Within r2SCAN, CuTe [C2/m] is found to have a density of states at the Fermi level with spin-orbit coupling of 0.49 per eV per atom. Within r2SCAN, IrPd2In3 [Cmmm] is found to have a density of states at the Fermi level with spin-orbit coupling of 0.43 per eV per atom. HfZr2Fe9 [R-3m] was studied in r2SCAN, where its density of states at the Fermi level with spin-orbit coupling equals 0.41 per eV per atom and its cohesive energy Ec including the spin-orbit interaction equals 5.02 eV/atom. Hf4Nb2Ga3C3 [C2/c] was studied in r2SCAN, where its density of states at the Fermi level with spin-orbit coupling equals 0.34 per eV per atom. Within r2SCAN, Hf2Ni2Sn [P42/mnm] is found to have a density of states at the Fermi level with spin-orbit coupling of 0.42 per eV per atom. Y2MnAuC [P4/mmm] was studied in r2SCAN, where its density of states at the Fermi level with spin-orbit coupling equals 0.32 per eV per atom. ScHfSn4 [Amm2] was studied in r2SCAN, where its density of states at the Fermi level with spin-orbit coupling equals 0.32 per eV per atom. Within r2SCAN, YPt2Ge2 [P4/nmm] is found to have a density of states at the Fermi level with spin-orbit coupling of 0.50 per eV per atom. Within r2SCAN, Ca4GaSn [C2/c] is found to have a density of states at the Fermi level with spin-orbit coupling of 0.39 per eV per atom. Ca2Os2I [P63/mmc] was studied in r2SCAN+rVV10, where its density of states at the Fermi level with spin-orbit coupling equals 0.22 per eV per atom. Pd2PtCu [Cmmm] was studied in r2SCAN, where its density of states at the Fermi level with spin-orbit coupling equals 0.93 per eV per atom. K6PtAs2 [R-3m] was studied in r2SCAN+rVV10, where its density of states at the Fermi level with spin-orbit coupling equals 0.05 per eV per atom.